| formula | symmetry | system | theory | result |
|---|---|---|---|---|
| zinc-blende SiGe | F-43m | - | GGA-PBE | cell volume per atom 22.4 Å^3/atom |
| Ti3Co3Ge2Si | P-6 | +3% shear strain between [11-20] and [1-100] | r²SCAN+rVV10 | calculated band gap 0.00 eV |